First-principles data

Zr2WGe2Si4 (C222), on the lattice of Ta2WGe2Si4
functional: r2SCAN meta-GGA
electron-phonon coupling constant λ: 0.240
electrons' mean free path at 300 K: 16.13 nm

TaMo₃CN₃ (#156)
functional: HSE06 hybrid DFT
formation energy: -0.09 eV per atom

indium gallium aluminum arsenide InGaAlAs₃ (#44)
functional: PET-OMAD-S+D3(BJ) (machine-learned potential)
remark: without LO-TO splitting
highest zone-center phonon: 364 cm⁻¹

In₄AlP₃Sb₂ (#44)
functional: GGA-PBEsol
elastic Debye temperature: 259.4 K

beryllium aluminum telluride BeAl₂Te₄ (#82)
functional: DFT-LDA
hole mass (harmonic mean over directions): 0.287 m_e

Rb₂InBiBr₄Cl₂ (#1)
functional: PET-MAD-S 1.6 (machine-learned potential)
shear modulus (Hill average): 4.56 GPa
Young's modulus (Hill average): 12.16 GPa
highest zone-centre vibration of the computed cell: 216.9 cm⁻¹
energy of mixing from Rb2InBiCl6 and Rb2InBiBr6 in the R3 structure: 0.356 meV/atom
Poisson's ratio (Hill average): 0.335
longitudinal speed of sound in a polycrystal: 2.172 km/s

HgNO2 (P21/c), at 1.5 GPa
functional: PET-MAD-S 1.6+D3(BJ) (machine-learned potential)
volume: 15.7 Å³ per atom

intermetallic InSn (#221)
functional: r²SCAN+rVV10
density of states within about 0.2 eV of the Fermi level: 0.520 states/eV per atom
mean Fermi velocity: 13.53 10⁵ m/s

Ga2Te5 (I4/m), +2.25% uniaxial strain along [100], other dimensions held
functional: r2SCAN meta-GGA
remark: without LO-TO splitting
highest zone-center phonon: 232 cm⁻¹

Pt2CuB (P-3m1), on the lattice of Pt2AgB
functional: vdW-DF-cx
density of states within about 0.2 eV of the Fermi level: 0.272 states/eV per atom
mean Fermi velocity: 6.397 10⁵ m/s

intermetallic MgPd₂Cd₃ (#191)
functional: HSE06 hybrid DFT
elastic constant C33: 167.2 GPa
elastic constant C44: 32.65 GPa
Poisson's ratio (Hill average): 0.359
longitudinal speed of sound in a polycrystal: 3.749 km/s
transverse speed of sound in a polycrystal: 1.760 km/s
elastic Debye temperature: 215.6 K

intermetallic Nb₅Cr (#65)
functional: HSE06 hybrid DFT
density of states within about 0.4 eV of the Fermi level: 0.956 states/eV per atom
highest zone-centre vibration of the computed cell: 258.7 cm⁻¹